First-principles data

## FeMoTi2(1 1 0) (P4/mmm, #123), 6.4 Å film
DFT-PBEsol results
electronic density of states near the Fermi level (within about 0.2 eV): 1.329 states/eV per atom
spin polarisation near the Fermi level: -8.39 %
maximum local spin moment: 1.186 Bohr magnetons